Simulation summary

| formula | space group | functional | remark | result |
|---|---|---|---|---|
| InNSc2 | P63/mmc | Boltzmann equation in the hybrid HSE06 | without scattering by electrons; metallic, and in good metals electrons carry most of the heat; the lattice part leaves out scattering by electrons, so may be too high | electronic part of the thermal conductivity (WF law, r2SCAN, 300 K) 34.00 W/(m·K); ratio of maximum to minimum directional lattice thermal conductivity at 300 K from the Boltzmann transport equation with HSE06 1.51; HSE06 Boltzmann-transport lattice thermal conductivity κ_l along the poorest-conducting direction at 300 K 7.98 W/(m·K); direction-averaged lattice thermal conductivity κ_lat at 300 K from the HSE06 phonon BTE 10.66 W/(m·K) |
| CuPdS2 | Pmna | Boltzmann equation in r2SCAN | without scattering by electrons; metallic, and in good metals electrons carry most of the heat; the lattice part leaves out scattering by electrons, so may be too high | electronic part of the thermal conductivity (WF law, r2SCAN, 300 K) 24.00 W/(m·K); κ_L,max/κ_L,min at 300 K (r2SCAN, BTE) 1.39; lattice thermal conductivity along the least conductive direction at 300 K (r2SCAN) 15.6 W/(m·K); BTE-calculated mean phonon thermal conductivity κ_ph at 300 K using the r²SCAN functional 18.36 W/(m·K) |
| Hf2InN | P63/mmc | Boltzmann equation in the hybrid HSE06 | without scattering by electrons; metallic, and in good metals electrons carry most of the heat; the lattice part leaves out scattering by electrons, so may be too high | electronic part of the thermal conductivity (WF law, r2SCAN, 300 K) 31.00 W/(m·K); ratio of maximum to minimum directional lattice thermal conductivity at 300 K from the Boltzmann transport equation with HSE06 2.06; HSE06 Boltzmann-transport lattice thermal conductivity κ_l along the poorest-conducting direction at 300 K 12.15 W/(m·K); orientation-averaged phonon thermal conductivity at 300 K calculated with the HSE06 hybrid functional 20.7 W/(m·K) |
| GeN2Sc3 | P63/mmc | Boltzmann equation in r2SCAN | without scattering by electrons; metallic, and in good metals electrons carry most of the heat; the lattice part leaves out scattering by electrons, so may be too high | electronic part of the thermal conductivity (WF law, r2SCAN, 300 K) 22.00 W/(m·K); κ_L,max/κ_L,min at 300 K (r2SCAN, BTE) 1.48; lattice thermal conductivity along the least conductive direction at 300 K (r2SCAN) 5.98 W/(m·K); BTE-calculated mean phonon thermal conductivity κ_ph at 300 K using the r²SCAN functional 7.90 W/(m·K) |
| MoN2Ti | Pmmn | r²SCAN | without scattering by electrons; metallic, and in good metals electrons carry most of the heat; the lattice part leaves out scattering by electrons, so may be too high | electronic thermal conductivity from the Wiedemann–Franz law at 300 K 28.00 W/(m·K); phononic thermal conductivity κ_ph parallel to the crystallographic a axis at 300 K from the BTE at the r2SCAN level 65.85 W/(m·K); κ_ph(300 K) parallel to b from the Peierls–Boltzmann equation at the r²SCAN level 54.20 W/(m·K); lattice contribution to the c-axis thermal conductivity at 300 K from Boltzmann transport theory at the r2SCAN level 42.65 W/(m·K); Tr(κ_L)/3 of the isotopically pure material at 300 K (BTE, r2SCAN functional) 65.73 W/(m·K); largest principal value of the r2SCAN BTE lattice thermal conductivity tensor at 300 K 65.85 W/(m·K) |
| Sn5Te6 | R-3m | HSE06+D3 | without scattering by electrons; metallic, and in good metals electrons carry most of the heat; the lattice part leaves out scattering by electrons, so may be too high | electronic part of the thermal conductivity (WF law, r2SCAN, 300 K) 6.70 W/(m·K); direction-averaged LTC in the isotopically pure limit at 300 K (phonon BTE at the HSE06 level) 2.68 W/(m·K) |
| Ge5Te6 | R-3m | Boltzmann equation in r2SCAN+rVV10 | without scattering by electrons; metallic, and in good metals electrons carry most of the heat; the lattice part leaves out scattering by electrons, so may be too high | electronic part of the thermal conductivity (WF law, r2SCAN, 300 K) 6.90 W/(m·K); BTE-calculated mean phonon thermal conductivity κ_ph at 300 K using the r²SCAN functional 1.80 W/(m·K) |
| Hf2GaN | P63/mmc | Boltzmann equation in the hybrid HSE06 | without scattering by electrons; metallic, and in good metals electrons carry most of the heat; the lattice part leaves out scattering by electrons, so may be too high | electronic part of the thermal conductivity (WF law, r2SCAN, 300 K) 33.00 W/(m·K); ratio of maximum to minimum directional lattice thermal conductivity at 300 K from the Boltzmann transport equation with HSE06 1.57; HSE06 Boltzmann-transport lattice thermal conductivity κ_l along the poorest-conducting direction at 300 K 10.44 W/(m·K); orientation-averaged phonon thermal conductivity at 300 K calculated with the HSE06 hybrid functional 14.4 W/(m·K) |
| GeIn3O6 | Cmc21 | Boltzmann equation in the hybrid HSE06 | without scattering by electrons; metallic, and in good metals electrons carry most of the heat; the lattice part leaves out scattering by electrons, so may be too high | electronic part of the thermal conductivity (WF law, r2SCAN, 300 K) 23.00 W/(m·K); ratio of maximum to minimum directional lattice thermal conductivity at 300 K from the Boltzmann transport equation with HSE06 1.24; HSE06 Boltzmann-transport lattice thermal conductivity κ_l along the poorest-conducting direction at 300 K 2.66 W/(m·K); orientation-averaged phonon thermal conductivity at 300 K calculated with the HSE06 hybrid functional 3 W/(m·K) |
| GaLa2P | Cmcm | r²SCAN | without scattering by electrons; metallic, and in good metals electrons carry most of the heat; the lattice part leaves out scattering by electrons, so may be too high | electronic thermal conductivity from the Wiedemann–Franz law at 300 K 8.30 W/(m·K); phononic thermal conductivity κ_ph parallel to the crystallographic a axis at 300 K from the BTE at the r2SCAN level 4.75 W/(m·K); κ_ph(300 K) parallel to b from the Peierls–Boltzmann equation at the r²SCAN level 2.33 W/(m·K); lattice contribution to the c-axis thermal conductivity at 300 K from Boltzmann transport theory at the r2SCAN level 5.58 W/(m·K); Tr(κ_L)/3 of the isotopically pure material at 300 K (BTE, r2SCAN functional) 4.23 W/(m·K); largest principal value of the r2SCAN BTE lattice thermal conductivity tensor at 300 K 5.58 W/(m·K) |
| GdLa3O | Pm-3m | r²SCAN | without scattering by electrons or spins; metallic, and in good metals electrons carry most of the heat; the lattice part leaves out scattering by electrons, so may be too high | Wiedemann–Franz estimate of the electron thermal conductivity in PBEsol at 300 K 16.00 W/(m·K); phononic thermal conductivity κ_ph parallel to the crystallographic a axis at 300 K from the BTE at the r2SCAN level 7.17 W/(m·K); κ_ph(300 K) parallel to b from the Peierls–Boltzmann equation at the r²SCAN level 7.17 W/(m·K); lattice contribution to the c-axis thermal conductivity at 300 K from Boltzmann transport theory at the r2SCAN level 7.17 W/(m·K); Tr(κ_L)/3 of the isotopically pure material at 300 K (BTE, r2SCAN functional) 7.34 W/(m·K); largest principal value of the r2SCAN BTE lattice thermal conductivity tensor at 300 K 7.17 W/(m·K) |
| BiIn3Te2 | I4/mmm | r2SCAN+rVV10 | without scattering by electrons; metallic, and in good metals electrons carry most of the heat; the lattice part leaves out scattering by electrons, so may be too high | electronic part of the thermal conductivity (WF law, r2SCAN, 300 K) 30.00 W/(m·K); phononic thermal conductivity κ_ph parallel to the crystallographic a axis at 300 K from the BTE at the r2SCAN level 2.82 W/(m·K); κ_ph(300 K) parallel to b from the Peierls–Boltzmann equation at the r²SCAN level 2.82 W/(m·K); lattice contribution to the c-axis thermal conductivity at 300 K from Boltzmann transport theory at the r2SCAN level 1.10 W/(m·K); Tr(κ_L)/3 of the isotopically pure material at 300 K (BTE, r2SCAN functional) 2.25 W/(m·K); largest principal value of the r2SCAN BTE lattice thermal conductivity tensor at 300 K 2.82 W/(m·K) |
| SSiY2 | I41/amd | Boltzmann equation in r2SCAN | without scattering by electrons; metallic, and in good metals electrons carry most of the heat; the lattice part leaves out scattering by electrons, so may be too high | Wiedemann–Franz estimate of the electron thermal conductivity in PBEsol at 300 K 23.00 W/(m·K); κ_L,max/κ_L,min at 300 K (r2SCAN, BTE) 1.33; lattice thermal conductivity along the least conductive direction at 300 K (r2SCAN) 12.17 W/(m·K); BTE-calculated mean phonon thermal conductivity κ_ph at 300 K using the r²SCAN functional 14.87 W/(m·K) |